{"compound": "Na2HfBr6", "space_group": "R-3", "method": "r2SCAN+rVV10", "crystal density [g/cm^3]": 4.38, "decomposition energy ΔE_d (compound minus competing phases) [meV/atom]": -20, "atomisation energy per atom [eV/atom]": 3.68}
{"compound": "0.68-micron-thick AlInP2 with 1E15/cm³ doping", "method": "DFT-PBEsol", "excess energy over the binary phases [meV/atom]": 10.8}
{"compound": "alpha-CdCrO4", "method": "DFT-r2SCAN", "crystal density [g/cm^3]": 4.41, "decomposition energy ΔE_d (compound minus competing phases) [meV/atom]": -109, "atomisation energy per atom [eV/atom]": 4.36, "experiment": "density 4.5 g/cm³ (orthorhombic, 298 K)"}
{"compound": "Na2Y3Au4", "space_group": "I4/mmm", "method": "r2SCAN+rVV10", "V/N [Å³ per atom]": 23.6}
{"compound": "Ca3Mg4Si4", "space_group": "I4/mmm", "method": "DFT-r2SCAN", "calculated energy gap [eV]": 0.00}
{"compound": "Sr2MnFeO6", "space_group": "R-3m", "method": "r2SCAN+U", "total magnetic moment per atom [Bohr magnetons per atom]": 0.00}
{"compound": "NV⁻ in 3C-SiC with back C at (−1.3, −2, +1.5)% strain", "method": "PBE (216 sites)", "fine-structure parameter D [MHz]": 1122, "rhombic ZFS parameter [MHz]": 211, "isotropic hyperfine coupling of ¹³C at C1 [MHz]": 55.4, "¹³C hyperfine dipole–dipole term b at the C1 position [MHz]": 28.5}
{"compound": "RbNaS", "space_group": "P4/nmm", "method": "DFT-HSE06", "calculated energy gap [eV]": 3.46}
{"compound": "ordered K0.5Na0.5CoO2", "space_group": "I-4", "method": "r2SCAN+U", "net magnetization [T]": 0.00}
{"compound": "Ca2PrMg4Ge4", "space_group": "Immm", "method": "DFT-r2SCAN", "ΔH_f [eV/atom]": -0.61}
{"compound": "ZrCoGe", "space_group": "Pnma", "system": "(101) facet", "method": "PET-MAD (on structures that it relaxed, not DFT)", "N2 dissociation barrier starting from the gas-phase molecule, with energies and relaxed structures from a machine-learned interatomic potential [eV]": 1.02, "dissociation barrier of adsorbed N2 (MLIP, on MLIP-relaxed structures) [eV]": 1.92}
{"compound": "YThRu2", "space_group": "Pm-3m", "method": "r2SCAN+rVV10", "V/N [Å³ per atom]": 20.8}